Calculated properties

Formula & Space group & Method & Result \\
\hline
Cu1 In1 La1 & #189 & DFT-r2SCAN & ħω_p,a 2.2 eV; ħω_p,c 3.2 eV \\
Te4 Zr1 & #124 & DFT-r2SCAN & Drude plasma energy 1.7 eV; RMS Fermi speed 0.41 ×10⁶ m/s; logarithmic average phonon frequency ω$_{log}$ 10 meV; ħω̄_2 13 meV; product λ⟨ω²⟩ of electron-phonon coupling strength and mean-square phonon energy 33 meV²; median phonon energy weighted by α²F(ω)/ω 12 meV \\
B2 TiRu & #221 & DFT-r2SCAN & Drude plasma energy 4.7 eV; RMS Fermi speed 0.74 ×10⁶ m/s; logarithmic average phonon frequency ω$_{log}$ 27 meV; ħω̄_2 29 meV; product λ⟨ω²⟩ of electron-phonon coupling strength and mean-square phonon energy 110 meV²; median phonon energy weighted by α²F(ω)/ω 27 meV \\
Ge2 Pd2 Sr1 & #139 & DFT-r2SCAN & Drude plasma energy 5.5 eV; RMS Fermi speed 0.65 ×10⁶ m/s; logarithmic average phonon frequency ω$_{log}$ 9.1 meV; ħω̄_2 12 meV; product λ⟨ω²⟩ of electron-phonon coupling strength and mean-square phonon energy 120 meV²; median phonon energy weighted by α²F(ω)/ω 8.2 meV \\
B1 Sn3 Zr5 & #193 & DFT-r2SCAN & ħω_p,a 1.8 eV; ħω_p,c 3.9 eV \\
B1 C2 Sc2 & #139 & DFT-r2SCAN & ħω_p,a 2.9 eV; ħω_p,c 5.2 eV \\
Ag9 In2 Zn1 & #123 & DFT-r2SCAN & Drude plasma energy 7.6 eV; RMS Fermi speed 1.20 ×10⁶ m/s; N(E$_{F}$) for both spins 0.27 per eV per atom; electron-phonon coupling strength 0.34; transport electron-phonon coupling constant 0.35; energy below which phonons contribute 50% of the transport coupling constant λ$_{tr}$ 9.1 meV \\
Ge4 La1 Rh6 & #187 & DFT-r2SCAN & Drude plasma energy 3.1 eV; RMS Fermi speed 0.41 ×10⁶ m/s; logarithmic average phonon frequency ω$_{log}$ 17 meV; ħω̄_2 19 meV; product λ⟨ω²⟩ of electron-phonon coupling strength and mean-square phonon energy 94 meV²; median phonon energy weighted by α²F(ω)/ω 18 meV \\
Ga9 Rh2 & #7 & DFT-PBEsol & Drude plasma energy 3.1 eV; RMS Fermi speed 0.50 ×10⁶ m/s; N(E$_{F}$) for both spins 0.24 per eV per atom; electron-phonon coupling strength 0.53; transport electron-phonon coupling constant 0.54; energy below which phonons contribute 50% of the transport coupling constant λ$_{tr}$ 11 meV \\
In1 Pd3 & #221 & DFT-r2SCAN & Drude plasma energy 5.4 eV; RMS Fermi speed 0.49 ×10⁶ m/s; N(E$_{F}$) for both spins 0.74 per eV per atom; electron-phonon coupling strength 0.25; transport electron-phonon coupling constant 0.25; energy below which phonons contribute 50% of the transport coupling constant λ$_{tr}$ 13 meV \\
In1 O1 Sc3 & #221 & DFT-r2SCAN & Drude plasma energy 3.4 eV; RMS Fermi speed 0.35 ×10⁶ m/s; N(E$_{F}$) for both spins 0.66 per eV per atom; electron-phonon coupling strength 0.35; transport electron-phonon coupling constant 0.37; energy below which phonons contribute 50% of the transport coupling constant λ$_{tr}$ 27 meV \\
Ba1 Sn5 & #191 & PBEsol+SOC & Drude plasma energy 6.1 eV; RMS Fermi speed 0.97 ×10⁶ m/s; logarithmic average phonon frequency ω$_{log}$ 6.9 meV; ħω̄_2 8.6 meV; product λ⟨ω²⟩ of electron-phonon coupling strength and mean-square phonon energy 61 meV²; median phonon energy weighted by α²F(ω)/ω 6.0 meV \\